DFT results

(0001) face of beta-Si3N4 carrying 6.0 OH and 6.0 NH groups per square nanometer, etch step (*N)2(*NH)Si(OH) + HCl(g) → (*N)2(*NH)SiCl + H2O(g) (HCl replacing OH), lateral cell size: 1.50 nm² by HSE06-D3(BJ)//r2SCAN+rVV10 (remark: not checked against measurements; the surface is metastable, as it has a lower form) => E_ads = E(surface + reactant) − E(surface) − E(reactant) -0.36 eV, energy of reaction for infinitely separated reactants and products 0.22 eV, E(adsorbed products) − E(separated reactants) -0.20 eV, E_des of the gaseous product 0.42 eV
(2×1) Ge(100) with one hydrogen atom chemisorbed on each atom of the surface dimers, etch step (*Ge)2(*GeH)GeH + HF(g) → (*Ge)(*GeH)GeHF + *GeH (HF breaking the Ge-Ge back bond), lateral cell size: 1.28 nm² by HSE06-D3(BJ)//r2SCAN+rVV10 (remark: not checked against measurements) => E_ads = E(surface + reactant) − E(surface) − E(reactant) -0.20 eV, reaction energy from separated reactants to product 0.53 eV